We ran PBEsol on orthorhombic SrO<sub>3</sub> (space group Aea2, orthorhombic) and found that its enthalpy of formation is -1.5 eV/atom.
We ran PBEsol on hexagonal GdCuIn (space group P-62m, hexagonal) and found that its enthalpy of formation is -0.4 eV/atom.
When trigonal In<sub>3</sub>Al<sub>2</sub>GaAs<sub>3</sub>Sb<sub>3</sub> (space group P31m, trigonal) is calculated with HSE06, the enthalpy of formation is -0.3 eV/atom.
When monoclinic Mg<sub>4</sub>SnTe<sub>2</sub>Se<sub>3</sub> (space group Cm, monoclinic) is calculated with r2SCAN, the enthalpy of formation is -1.0 eV/atom.
We ran PBEsol on Sr8Bi3SbO2 (space group Amm2) and found that its enthalpy of formation is -1.6 eV/atom.
When orthorhombic Mg<sub>2</sub>Ga<sub>4</sub>SnGeN<sub>8</sub> (space group Amm2, orthorhombic) is calculated with PBEsol+D3 (remark: doubtful: it includes the strain energy of another functional's geometry), the enthalpy of formation is -0.5 eV/atom.
We ran r2SCAN on orthorhombic IrNi<sub>5</sub> (space group Amm2, orthorhombic) and found that its enthalpy of formation is 0.1 eV/atom.
When trigonal RbCrVCl<sub>6</sub> (space group P312, trigonal) is calculated with PBEsol, the enthalpy of formation is -1.4 eV/atom.